hydroxylated α-Al$_{2}$O$_{3}$(0001) surface with 15.3 bridging OH groups per nm², O atom (in Cl3HMoO; bonded to H and Mo; accepting an H bond from O) of the adsorbed product of the step O-MoCl4* + H2O → O-MoCl3(OH)* + HCl (earlier: MoCl5 binds at O-H and loses Cl as HCl), coverage 0.73 per nm²
functional: r2SCAN on r2SCAN+rVV10 geometries
remark: the product may have lower forms
Bader atomic charge q(O) in the electronic ground state: -1.13 e
O Bader charge (core-hole state, incl. hole charge): -0.78 e
Bader electrons gained by the adsorbate upon core-hole creation (overestimates the charge transfer): 0.20

Si(100)-(2×1), with one H on each dimer atom, reaction SiH3(NSi2H6) → SiH3* + NSi2H6* (opening one of the surface's Si-Si bonds), 1.18 nm² cell
functional: r2SCAN+rVV10
remark: this method missed its lab check on barriers
activation barrier from the adsorbed state: 1.88 eV
saddle-point energy relative to the isolated reactants: 1.46 eV

gas-phase oxidative addition Ir(acac)(cod) + H2O → IrH(acac)(cod)(OH), acac: acetylacetonate, cod: 1,5-cyclooctadiene
functional: PBE0-D3(BJ)//ωB97X-D3(BJ)
remark: the same calculation in ωB97M-V missed its lab check on transition metals' reaction enthalpies
enthalpy of reaction at 298 K: 45.7 kJ/mol

removal of one chlorine atom from an isolated InCl(AsH$_{3}$) molecule to leave In(AsH$_{3}$)
functional: r2SCAN-D4//ωB97X-D3(BJ)
remark: not checked against measurements
BDE at 0 K: 4.47 eV

TiN(100) (clean surface), HfCl4 adsorbed, 1.16 nm² cell, gas at 10 Pa
functional: transition-state theory on optB88-vdW//r2SCAN+rVV10
remark: not checked against measurements
log10(θ) at adsorption-desorption equilibrium for the intact molecule, 250 °C, reactions ignored: 0.0

4H-SiC, interstitial N neighboring interstitial N, 4H polytype, charge 0, C1 symmetry, local vibrational mode: the 2nd highest of 5 found about its light atoms, shared by the defect's N and N
functional: HSE06 at r2SCAN's lattice
harmonic vibrational frequency: 1290 1/cm

one B atom on free-standing monolayer h-BN with a single B vacancy
functional: r2SCAN+rVV10
remark: barely checked against measurements
BE at the most stable site (vs. gas-phase atom, positive if bound): 16.31 eV
energy relative to an adatom on the pristine sheet (at its deepest site): -15.67 eV

amorphous HfO2 on amorphous In3GaZn2O8, O atom (bonded to 1 Sn at 2.06 Å, 1 Zn at 2.22 Å and 2 In at 2.25 to 2.40 Å; bonded to the added Sn; 4.5 Å into the amorphous In3GaZn2O8 from the interface) at Sn on In's site with added H (charge +2; 4.4 Å into the amorphous In3GaZn2O8 from the interface) in a stack
functional: HSE06 ΔSCF
remark: atoms' shifts narrowly missed their lab check; one small model of the interface
E$_{B}$(O 1s, with defect) − E$_{B}$(O 1s, same atom without defect): 0.72 eV

gadolinium-doped tetragonal Hf$_{0.5}$Zr$_{0.5}$O$_{2}$ (space group P42/nmc) with Gd on 6.25% of its cation sites and compensating vacancies on 1.56% of its O sites, clamped to the polar phase's (111) plane at +3% biaxial strain, in its own lowest orientation, one quasi-random Hf15Zr15Gd2O63 cell
functional: r2SCAN+rVV10
remark: the tetragonal cell is distorted, and is tetragonal only on average
theoretical density: 8.051 g/cm^3
effective polar phonon wavenumber: 246 1/cm

amorphous In-Ga mixed oxide with a molar In-to-Ga ratio of 3:1, Ga atom (neighbours O at 1.80, 1.87 and 1.87 Å; nearest metal In at 3.04 Å; 1.69 Å from the defect) with the most spin in its sphere at an O vacancy (charge +1; the missing O was bonded to 1 In and 2 Ga; nearest metals Ga at 1.7 Å, In at 2.1 Å, Ga at 2.4 Å, Ga at 2.7 Å and Ga at 3.5 Å)
functional: LAK on r2SCAN geometries
remark: a learned potential made the glass; this form is never the stable one in HSE06
s-orbital spin population in the atom's PAW sphere: 0.066 electrons
p-projected spin density integrated over the atomic PAW sphere: 0.085 electrons
n$_{d}$↑ − n$_{d}$↓ in the atom's PAW sphere: 0.010 electrons

amorphous mixed oxide of indium, gallium and zinc in the atomic proportions 1:2:1, Ga atom (bonded to 4 O; 3.89 Å from the defect) at an O vacancy holding two H (charge +2; as one H on metal and a hydroxyl; the missing O was bonded to 1 Ga and 3 Zn; nearest metals Zn at 1.8 Å, Zn at 1.9 Å, Zn at 2.1 Å, Ga at 2.4 Å and In at 3.4 Å)
functional: DFT (r2SCAN)
remark: not checked against measurements; a learned potential made the glass; without the cell's charged background, about 0.2 eV higher per unit of positive charge; with the core hole its sign may differ
Ga 1s binding energy shift in the initial-state approximation, relative to the Ga mean in the pristine film: -0.02 eV
initial-state contribution to the Ga 1s binding energy shift, referenced to the same atom with no defect present: 0.01 eV

amorphous mixed oxide of indium, gallium and zinc in the atomic proportions 1:1:2, Zn atom (bonded to 5 O at 1.98 to 2.31 Å), defect-free, quenched sample 3
functional: r2SCAN with semicore states
remark: such values missed their lab check; a learned potential made the glass
⁶⁷Zn C_Q: -14.4 MHz

glassy Ga$_{2}$O$_{3}$, Ga atom (neighbours O at 1.83, 1.90, 2.00 and 2.03 Å; nearest metal Ga at 2.74 Å; 1.71 Å from the defect) at an O vacancy (charge +1; the missing O was bonded to 3 Ga; nearest metals Ga at 1.7 Å, Ga at 1.7 Å, Ga at 1.8 Å, Ga at 3.7 Å and Ga at 3.7 Å)
functional: HSE06 on r2SCAN geometries
remark: not checked against measurements; a learned potential made the glass; this method's Ga and In couplings were 30 to 70% too small in two measured radicals; the isotropic part lacks core polarization; this form is never the stable one in HSE06
Ga-69 isotropic HFCC: 1127 MHz
⁶⁹Ga principal hyperfine coupling (smallest in magnitude): 1084 MHz
gallium-69 principal hyperfine parameter A of intermediate magnitude: 1087 MHz
⁶⁹Ga hyperfine coupling A$_{zz}$ (largest-magnitude principal value): 1210 MHz

gas-phase negative ion formation via e⁻ + H$_{2}$O$_{2}$ → HO$_{2}$⁻ + H, parent molecule: hydrogen peroxide
functional: ωB97M-V//ωB97X-D3(BJ)
remark: not checked against measurements
thermochemical onset at 0 K: 2.67 eV

anatase TiO$_{2}$(101) after O-to-Cl exchange of 0.9 O atoms/nm² (2 Cl per O removed), starting from the clean surface, 1.16 nm² cell
functional: r2SCAN+rVV10
remark: from a provisional projection
ICOHP(Cl-Ti), mean for added Cl bonded to 2 Ti: -2.77 eV
average Cl–Ti ICOBI of added Cl atoms coordinated to 2 Ti: 0.50

slab model of the orthorhombic Pca21 Hf$_{0.5}$Zr$_{0.5}$O$_{2}$ (011) surface (free-standing, 12 cation layers), polar axis c, Hf and Zr in alternate planes, bare, faces named by its polarization as cut
functional: PBEsol on r2SCAN+rVV10 geometries
remark: not checked against measurements
ΔE$_{bulk}$ of the parent phase relative to the m-phase (P21/c): 55.2 meV per cation

slab model of the orthorhombic Pca21 ZrO$_{2}$ (110) surface (free-standing, 8 cation layers), polar axis c, at -1.5% biaxial strain, bare
functional: r2SCAN+rVV10
remark: not checked against measurements
vertical distance from cation layer 1 to cation layer 2, counted from the surface and averaged over the upper and lower faces: 1.374 Å
vertical distance from cation layer 2 to cation layer 3, counted from the surface and averaged over the upper and lower faces: 2.207 Å
vertical distance from cation layer 3 to cation layer 4, counted from the surface and averaged over the upper and lower faces: 1.553 Å
vertical distance from cation layer 4 to cation layer 5, counted from the surface and averaged over the upper and lower faces: 2.117 Å

wurtzite GaN with Gd on 8.33% of the cation sites, (0001) film at -2% biaxial strain, one quasi-random Ga44Gd4N48 cell
functional: DFT-PBEsol
remark: not checked against measurements
open-circuit longitudinal sound velocity along the c axis: 7.37 km/s

loss of I⁻ from gaseous LuI$_{3}$⁻ to give LuI$_{2}$
functional: ωB97M-V//ωB97X-D3(BJ)
remark: not checked against measurements
ΔE of dissociation at 0 K: 2.49 eV

Ni [Fm$\bar{3}$m], solute element Ag at the (111)-oriented free surface, unreconstructed, with the B step (close-packed, with a triangular microfacet), on the vicinal (332) surface with terraces 11.3 Å wide, one Ag per 7.3 Å of step, with Ag attached to the step as an adatom
functional: r2SCAN+rVV10 on rescaled PBEsol geometries
atomic magnetic moment of silver: 0.0 μB

amorphous Ta2O5 with 4.7 OH per nm², tris(acetylacetonato)ruthenium adsorbed, 1.27 nm² cell, gas at 10 Pa
functional: transition-state theory on r2SCAN+rVV10
remark: not checked against measurements; crowded by its periodic images; one patch of a glass that a learned potential made; the slab has a lower form
log10(θ) at adsorption-desorption equilibrium for the intact molecule, 250 °C, reactions ignored: -0.3

the gas-phase reaction MoO2Br2 + Si(OSiH3)3 → MoOBr2 + Si(O)(OSiH3)3, second reactant: a molecular model of an E′ centre, which is a threefold Si with an unpaired electron; surface modeled: silica
functional: ωB97X-D3(BJ)
r(Mo–O) of the reacting bond in the first reactant: 1.66 Å
MBO(Mo–O) for the reacting bond in the first reactant: 2.00
Hirshfeld atomic charge on molybdenum in reactant 1: 0.83 e

NiF$_{2}$ (110) surface, reaction Ni(hfac)* + F* → Ni vacancy + NiF(hfac)(g) at a top Ni atom (originally bonded to 5 F), 1.20 nm² cell
functional: r2SCAN+rVV10
remark: not checked against measurements
desorption energy of the volatile etch product: 5.83 eV

amorphous In-Ga-Zn oxide (In:Ga:Zn = 2:1:1), In atom (bonded to 5 O; 3.75 Å from the defect) at interstitial H (charge -1; as H on metal; nearest metals Ga at 1.7 Å, Ga at 1.7 Å, Ga at 2.8 Å, Ga at 3.1 Å and Zn at 3.3 Å)
functional: DFT (r2SCAN)
remark: such values missed their lab check, which had only other elements; a learned potential made the glass; usually not the lowest form at this charge; the sign means little, as η is near 1
¹¹⁵In NMR quadrupolar coupling parameter C_Q: -159 MHz
asymmetry parameter η of the electric field gradient tensor: 0.94